First-principles data

## Na4Cd2S2TeSe in Cm
HSE06 hybrid DFT results
remark: doubtful: it includes the strain energy of another functional's geometry
energy relative to the composition-weighted average of Na2CdSTe and Na2CdSSe in their P3m1 forms: 2.829 meV atom⁻¹